Simulation summary

Cd6Zn2SSe7 in P3m1, #156, neutral Cd vacancy defect (site 4 of 6), 48-atom cell; DFT-HSE06 (remark: doubtful); total spin magnetic moment of the cell: 0.077 μ_B
Li2H6PtO6 in P-3, Pb substituting for Li, 1 in 6; r2SCAN+D3(BJ); total spin magnetic moment of the cell: 1 μ_B; largest on-site spin moment: 0.196 μ_B
In3GaSe4 in Cm, #8, substitutional Ge on the In site (site 3 of 3), 1 in 12; DFT (LDA) (remark: doubtful); total spin magnetic moment of the cell: 0.165 μ_B; largest on-site spin moment: 0.038 μ_B
Ga2Al2P3Sb in Amm2, #38, substitutional Sn on the Sb site, 1 in 4; DFT-PBEsol (remark: doubtful); total spin magnetic moment of the cell: 0.247 μ_B; largest on-site spin moment: 0.037 μ_B
VPtSe4, substitutional Nb on the vanadium site in a sheet, 1 in 6; DFT-PBEsol (remark: doubtful: the moment doesn't fit the electron count, so bands are partly filled on this k-mesh); total spin magnetic moment of the cell: 2.69 μ_B; largest on-site spin moment: 0.898 μ_B
Bi4Si3O12 in I-43d, #220, substitutional Nb on the Bi site, 1 in 8; r2SCAN+D3(BJ)-ATM; total spin magnetic moment of the cell: 2 μ_B; largest on-site spin moment: 0.910 μ_B
ScOF in P41212, #92, substitutional Cl on the O site, 25% Cl; r2SCAN+D3(BJ)-ATM; total spin magnetic moment of the cell: 1 μ_B; largest on-site spin moment: 0.226 μ_B
perovskite LaYO3, substitutional Ce on the La site, 1 in 8; DFT-PBEsol; total spin magnetic moment of the cell: 1 μ_B; largest on-site spin moment: 0.906 μ_B
In3GaAl3N7 in Cm, #8, substitutional C on the N site (site 7 of 7), 1 in 21; r2SCAN+D3(BJ); total spin magnetic moment of the cell: 1 μ_B; largest on-site spin moment: 0.387 μ_B
B4PAsSb2 in Pmm2, neutral P interstitial, 64-atom cell; AM05 (remark: doubtful); total spin magnetic moment of the cell: 0.376 μ_B; largest on-site spin moment: 0.038 μ_B
antiferrodistortive SrTiO3, substitutional H on the O site (6-fold site), 1 in 24; r2SCAN+D3(BJ) (remark: doubtful: the moment doesn't fit the electron count, so bands are partly filled on this k-mesh); total spin magnetic moment of the cell: 0.629 μ_B; largest on-site spin moment: 0.090 μ_B
CaAl2O4 in P21/m, #11, substitutional C on the O site (site 2 of 4), 1 in 32; DFT-r2SCAN; total spin magnetic moment of the cell: 2 μ_B; largest on-site spin moment: 1.033 μ_B
Hf3Cr2C2N3 in R3m, #160, substitutional S on the N site (site 1 of 3), 1 in 12; DFT-PBEsol (remark: doubtful); total spin magnetic moment of the cell: 14.33 μ_B
Ca2LaNbO6 in Pc, #7, substitutional Mo on the Nb site, 1 in 4; EV93; total spin magnetic moment of the cell: 0.994 μ_B; largest on-site spin moment: 0.800 μ_B
K5AuO2Te in P4/mmm, #123, neutral K vacancy defect (10-fold site), 36-atom cell; optB86b-vdW; total spin magnetic moment of the cell: 0.999 μ_B; largest on-site spin moment: 0.093 μ_B
MnFeSi in P3m1, #156, neutral Fe vacancy defect (next to 2 Mn and 6 Si), 36-atom cell; DFT-r2SCAN (remark: not the ground state; doubtful); total spin magnetic moment of the cell: 10 μ_B; largest on-site spin moment: 2.942 μ_B